Simulation summary

Q: What does DFT (PBEsol) give for NaAgO$_{2}$ (Pmmm) (remark: doubtful)?
A: The mean electronic relative permittivity is 5.792 and the long-wavelength refractive index (mean over directions) is 2.407.

Q: What does DFT (PBEsol) give for ordered In$_{0.5}$Al$_{0.5}$P$_{0.5}$As$_{0.5}$ (Pmm2) (at 1.5 GPa) (remark: doubtful)?
A: The mean electronic relative permittivity is 10.45 and the long-wavelength refractive index (mean over directions) is 3.232.